Computed values

- tetragonal NiPd2Ta (space group #139): BEEF-vdW ΔEf -0.36 eV atom⁻¹
- tetragonal CLaNbSi2V (space group #123), 2/2 superlattice: MACE-MPA-0 (machine-learned potential) ΔEf -0.64 eV atom⁻¹
- monoclinic ordered Ba0.5Ca0.5S0.5Te0.5 (space group #11): DFT (PBEsol) ΔEf -1.89 eV atom⁻¹
- PdPt2NiSiGe (space group P3m1), 1 + 1 superlattice: DFT (PBEsol) ΔEf -0.51 eV atom⁻¹
- tetragonal STeU (space group #129): DFT (PBEsol) ΔEf -0.99 eV atom⁻¹
- monoclinic BiK2S2SbTe2 (space group #6), 1/1 superlattice: DFT (PBEsol) ΔEf -0.64 eV atom⁻¹
- Sr2FeRuO6 (space group Fm-3m): RPA@r²SCAN ΔEf -2.13 eV atom⁻¹
- tetragonal Cl2CrFIn (space group #123): r2SCAN meta-GGA ΔEf -1.60 eV atom⁻¹
- tetragonal PtTi2 (space group #139): DFT-LDA (remark: doubtful: it includes the strain energy of another functional's geometry) ΔEf -0.69 eV atom⁻¹
- monoclinic Hg2MgSSe4TeZn3 (space group #8), 1/1 superlattice: r2SCAN meta-GGA ΔEf -0.67 eV atom⁻¹
- tetragonal Al3Co4Si (space group #123): r2SCAN meta-GGA ΔEf -0.56 eV atom⁻¹
- Ca2Cu2BiSb (space group P-4m2), 2 + 2 superlattice: PET-OMAD-S (machine-learned potential) ΔEf -0.57 eV atom⁻¹
- tetragonal As2NiPtYb (space group #123), 2/2 superlattice: r2SCAN meta-GGA (remark: doubtful) ΔEf -0.72 eV atom⁻¹
- tetragonal MnOsSn4 (space group #97): DFT (PBEsol) ΔEf -0.03 eV atom⁻¹
- La2AuZnSi2 (space group P-6m2): PET-MAD-S 1.6 (machine-learned potential) ΔEf -0.84 eV atom⁻¹
- trigonal P2Ru3 (space group #164): MS-PBEl (remark: doubtful: it includes the strain energy of another functional's geometry) ΔEf -0.44 eV atom⁻¹
- monoclinic ordered SrAgBiSe1.5S1.5 (space group #6), 1/1 superlattice: r2SCAN meta-GGA ΔEf -0.98 eV atom⁻¹
- orthorhombic MnNb5 (space group #65): DFT-LDA (remark: doubtful: it includes the strain energy of another functional's geometry) ΔEf 0.02 eV atom⁻¹
- tetragonal Co3Mn (space group #123): MACE-MPA-0 (machine-learned potential) ΔEf 0.06 eV atom⁻¹
- UAsSe (space group P4/nmm): r2SCAN meta-GGA ΔEf -1.34 eV atom⁻¹
- monoclinic B2TiV (space group #12), 2/2 superlattice: r2SCAN meta-GGA ΔEf -0.88 eV atom⁻¹
- orthorhombic AuCuHgLa (space group #38), 1/1 superlattice: HSE06 hybrid DFT ΔEf -0.44 eV atom⁻¹
- orthorhombic AlCdGaTi (space group #47), 3/3 superlattice: r2SCAN meta-GGA ΔEf -0.25 eV atom⁻¹
- rhombohedral ordered SnPbS0.5Se0.5Te (space group #160), 2/2 superlattice: DFT (PBEsol) ΔEf -0.40 eV atom⁻¹
- MnPtNi2 (space group I-4m2): DFT (PBEsol) (remark: not the ground state) ΔEf -0.16 eV atom⁻¹
- tetragonal STa2 (space group #129): HSE06+D3(BJ) ΔEf -0.82 eV atom⁻¹
- SrPt2Ge (space group R-3m): SOGGA (remark: doubtful: it includes the strain energy of another functional's geometry) ΔEf -0.65 eV atom⁻¹
- cubic Cu3Li (space group #221): DFT (PBEsol) ΔEf -0.01 eV atom⁻¹
- monoclinic ordered Zr2Te0.25Se0.5S0.25 (space group #10), 2/2 superlattice: r2SCAN meta-GGA ΔEf -0.96 eV atom⁻¹
- rhombohedral NTi2Zn (space group #166): r2SCAN meta-GGA ΔEf -1.15 eV atom⁻¹
- orthorhombic ordered Rb0.5K0.5NbO3 (space group #38), 2/2 superlattice: DFT-LDA (remark: doubtful: it includes the strain energy of another functional's geometry) ΔEf -2.89 eV atom⁻¹
- BaCaHg2Ge2 (space group P-6m2), 2 + 2 superlattice: PET-MAD-S 1.6 (machine-learned potential) ΔEf -0.57 eV atom⁻¹